Simulation summary

Compound & Space group & Theory & Result \\
\hline
Rb$_4$TlSbCl$_{12}$ & P4/mmm & r2SCAN+rVV10 & band centre from the valence band top (filled shells, Sb 5s) -11.19 eV; electrons per atom (filled shells, Sb 5p) 2.2; electrons per atom (filled shells, Cl 3p) 5.5; band centre from the valence band top (filled shells, Cl 3p) -1.87 eV \\
MnNp$_2$Cl$_8$ & C2/m & r2SCAN+U+rVV10 & band centre from the valence band top (filled shells, Cl 3p) -3.85 eV \\
Cs$_2$MnNp$_2$Se$_6$ & C2/m & r2SCAN+rVV10 & band centre from the valence band top (filled shells, Np 5f) -0.94 eV; electrons per atom (filled shells, Se 4p) 4.7; band centre from the valence band top (filled shells, Se 4p) -1.98 eV \\
BiInSn$_2$Te$_5$ & Cmc2$_1$ & r2SCAN+rVV10 & band centre from the valence band top (filled shells, Te 5p) -2.15 eV \\
CmHCl2 & R3m & r2SCAN+rVV10 & band centre from the valence band top (filled shells, Cl 3p) -2.67 eV \\
Tl$_3$YPu$_2$Se$_6$ & C2/m & r2SCAN+rVV10 & band centre from the valence band top (filled shells, Pu 5f) -0.57 eV; electrons per atom (filled shells, Se 4p) 4.5; band centre from the valence band top (filled shells, Se 4p) -2.45 eV \\
Rb$_4$SnGeTe$_6$ & P1 & r2SCAN+rVV10 & band centre from the valence band top (filled shells, Ge 4s) -8.92 eV; electrons per atom (filled shells, Ge 4p) 2.5; electrons per atom (filled shells, Te 5s) 1.8; band centre from the valence band top (filled shells, Te 5s) -9.97 eV; electrons per atom (filled shells, Te 5p) 4.7; band centre from the valence band top (filled shells, Te 5p) -1.25 eV \\
KNaAgPS4 & I-4 & r2SCAN & band centre from the valence band top (filled shells, S 3p) -2.79 eV \\